We ran DFT-r2SCAN on monoclinic YSc4N5 (yttrium scandium nitride) [No. 12] (-1% (001) biaxial strain) and found that its strain-induced change in total energy is 3.807 meV/atom and its direction-averaged in-plane stress σ_ip (positive for tension) is -4.729 GPa.
When rocksalt hafnium(IV) carbide [No. 225] (+0.5% (001) biaxial strain) is calculated with SevenNet-0 (machine-learned potential), the strain-induced change in total energy is 1.163 meV/atom and the direction-averaged in-plane stress σ_ip (positive for tension) is 2.925 GPa.
We ran DFT-r2SCAN on TiOHCl [Pmm2] (+1.6% biaxial strain in the (001) plane) (remark: doubtful) and found that its strain-induced change in total energy is 2.785 meV/atom and its direction-averaged in-plane stress σ_ip (positive for tension) is 2.393 GPa.
When monoclinic ordered Si0.5Ge0.5 [No. 6] (under uniaxial strain of -1.6% in the [010] direction) is calculated with Tersoff (force field), the strain-induced change in total energy is 2.398 meV/atom and the uniaxial stress (tension positive) is -2.257 GPa.
We ran EAM (force field) on C14 Laves phase TiFe2 (-4.5% (0001) biaxial strain) and found that its strain-induced change in total energy is 62.09 meV/atom and its direction-averaged in-plane stress σ_ip (positive for tension) is -17.88 GPa.
When trigonal Ga4TeSe2S [No. 156] (-3.6% (0001) biaxial strain) is calculated with r2SCAN+D4, the strain-induced change in total energy is 26.69 meV/atom and the direction-averaged in-plane stress σ_ip (positive for tension) is -4.997 GPa.
When rhombohedral CoNiSi4 (cobalt nickel silicide) [No. 166] (uniaxial [0001] strain of +4.5%, laterally clamped) is calculated with GFN1-xTB (tight binding), the strain-induced change in total energy is 13.58 meV/atom and the uniaxial stress (tension positive) is 5.850 GPa.
We ran GFN1-xTB (tight binding) on rutile TiO2 [P42/mnm] (+1% uniaxial strain along [001]) and found that its strain-induced change in total energy is 0.721 meV/atom and its uniaxial stress (tension positive) is 2.438 GPa.
When tetragonal Ti8N5 (titanium nitride) [No. 115] (-1.5% (100) biaxial strain) is calculated with PET-MAD-S 1.6 (machine-learned potential), the strain-induced change in total energy is 7.403 meV/atom and the direction-averaged in-plane stress σ_ip (positive for tension) is -6.981 GPa.
When orthorhombic KY2CuS4 (potassium yttrium copper sulfide) [No. 63] (-1% (001) biaxial strain) is calculated with PET-OMAD-S+D3(BJ) (machine-learned potential), the strain-induced change in total energy is 1.608 meV/atom and the direction-averaged in-plane stress σ_ip (positive for tension) is -1.242 GPa.
When monoclinic Mn2GeMoO7 [No. 8] (-2% (001) biaxial strain) is calculated with PET-OMat-S (machine-learned potential), the strain-induced change in total energy is 5.260 meV/atom and the direction-averaged in-plane stress σ_ip (positive for tension) is -3.031 GPa.
We ran DFT (LDA) on graphite (carbon) [No. 194] (+1% (0001) biaxial strain) and found that its strain-induced change in total energy is 6.376 meV/atom and its direction-averaged in-plane stress σ_ip (positive for tension) is 12.38 GPa.
When orthorhombic ordered Cd0.25Zn0.75Se [No. 25] (+2.4% (100) biaxial strain) is calculated with SevenNet-0 (machine-learned potential), the strain-induced change in total energy is 7.973 meV/atom and the direction-averaged in-plane stress σ_ip (positive for tension) is 2.100 GPa.
We ran DFT-PBEsol on monoclinic ordered Hf0.25Ti0.75O2 [No. 8] (shear strain of +1.2% between the [001] and [010] directions) and found that its strain-induced change in total energy is 0.259 meV/atom and its shear stress is 0.564 GPa.
When orthorhombic In3N2As [No. 44] (+2% (001) biaxial strain) is calculated with SevenNet-l3i5 (machine-learned potential), the strain-induced change in total energy is 3.700 meV/atom and the direction-averaged in-plane stress σ_ip (positive for tension) is 1.481 GPa.
We ran SevenNet-0 (machine-learned potential) on hexagonal intermetallic LaZn5 [No. 191] (-0.8% (0001) biaxial strain) and found that its strain-induced change in total energy is 0.697 meV/atom and its direction-averaged in-plane stress σ_ip (positive for tension) is -0.759 GPa.
We ran DFT-PBEsol on Hf2ZrTiO8 [C222] (+1% biaxial strain in the (001) plane) and found that its strain-induced change in total energy is 1.467 meV/atom and its direction-averaged in-plane stress σ_ip (positive for tension) is 1.826 GPa.
We ran MACE-MPA-0 (machine-learned potential) on orthorhombic Ba3HfTi2O9 (barium hafnium titanium oxide) [No. 25] (+0.8% (001) biaxial strain) and found that its strain-induced change in total energy is 1.639 meV/atom and its direction-averaged in-plane stress σ_ip (positive for tension) is 2.328 GPa.
We ran MACE-MPA-0 (machine-learned potential) on orthorhombic La3FeAl2O9 (lanthanum iron aluminum oxide) [No. 65] (+4.5% (001) biaxial strain, out-of-plane dimension fixed) and found that its strain-induced change in total energy is 53.12 meV/atom and its direction-averaged in-plane stress σ_ip (positive for tension) is 14.86 GPa.
When a freestanding sheet of HfZrSn2Se8 (hafnium zirconium tin selenide) (-2.4% in-plane uniaxial strain perpendicular to the shortest lattice vector) is calculated with DFT-PBEsol, the strain-induced change in total energy is 3.707 meV/atom and the uniaxial stress (tension positive) is -1.041 N/m.
We ran rigid-ion Morse (force field) on MgCo3O4 [P2/m] (-1.2% uniaxial strain along [010]) (remark: doubtful) and found that its strain-induced change in total energy is 1.087 meV/atom and its uniaxial stress (tension positive) is -3.048 GPa.
When monoclinic In2GaAl3N6 (indium gallium aluminum nitride) [No. 8] (+1.5% (001) biaxial strain) is calculated with DFT-PBEsol, the strain-induced change in total energy is 4.990 meV/atom and the direction-averaged in-plane stress σ_ip (positive for tension) is 4.442 GPa.
When orthorhombic CuAlNBr [No. 24] (+1.6% (001) biaxial strain, out-of-plane dimension fixed) is calculated with DFT-PBEsol, the strain-induced change in total energy is 5.862 meV/atom and the direction-averaged in-plane stress σ_ip (positive for tension) is 3.603 GPa.
When monoclinic SnSiGe8C2 [No. 8] (-0.8% (010) biaxial strain) is calculated with PET-MAD-S 1.6 (machine-learned potential), the strain-induced change in total energy is 1.399 meV/atom and the direction-averaged in-plane stress σ_ip (positive for tension) is -1.476 GPa.
When tetragonal Sr2ZrSnO6 (strontium zirconium tin oxide) [No. 83] (-0.5% (110) biaxial strain) is calculated with rigid-ion Morse (force field), the strain-induced change in total energy is 0.827 meV/atom and the direction-averaged in-plane stress σ_ip (positive for tension) is -1.948 GPa.
When orthorhombic tridymite (silicon(IV) oxide) [No. 20] (under uniaxial strain of +4.5% in the [010] direction) is calculated with r2SCAN+D3(BJ), the strain-induced change in total energy is 7.021 meV/atom and the uniaxial stress (tension positive) is 3.724 GPa.
We ran DFT-PBEsol on hexagonal intermetallic NaBaBi [No. 189] (+2.25% (0001) biaxial strain, out-of-plane dimension fixed) and found that its strain-induced change in total energy is 5.787 meV/atom and its direction-averaged in-plane stress σ_ip (positive for tension) is 1.171 GPa.
We ran DFT-PBE on hexagonal tungsten(IV) sulfide (WS2) [No. 194] (under uniaxial strain of +1% in the [11-20] direction) (remark: doubtful: it includes the strain energy of another functional's geometry) and found that its strain-induced change in total energy is -1.508 meV/atom.
When hexagonal intermetallic Co6PtNi [No. 187] (under uniaxial strain of +0.8% in the [0001] direction) is calculated with EAM (force field), the strain-induced change in total energy is 0.619 meV/atom and the uniaxial stress (tension positive) is 2.179 GPa.
We ran DFT-PBEsol on trigonal platinum dibismuthide [No. 157] (-1.5% (0001) biaxial strain) (remark: doubtful) and found that its strain-induced change in total energy is 4.299 meV/atom.
When dolomite CaMgC2O6 (-3.6% (0001) biaxial strain) is calculated with PET-OMAD-S (machine-learned potential), the strain-induced change in total energy is 18.16 meV/atom and the direction-averaged in-plane stress σ_ip (positive for tension) is -7.793 GPa.
We ran MACE-MPA-0 (machine-learned potential) on monoclinic Ge2Sb2Se2Te3 [No. 8] (+4.5% (001) biaxial strain, out-of-plane dimension fixed) and found that its strain-induced change in total energy is 25.05 meV/atom and its direction-averaged in-plane stress σ_ip (positive for tension) is 2.553 GPa.